Formula & System & Theory & Remark & Ionization potential [eV] \\
\hline
AuAlSe₂ & ultrathin sheet & RPBE & doubtful & 5.2 \\